MS-B86bl run on tetraberyllium boride (space group P4/nmm), neutral B vacancy, supercell of 40 atoms finished: density of states within about 0.4 eV of the Fermi level = 0.128 states/eV per atom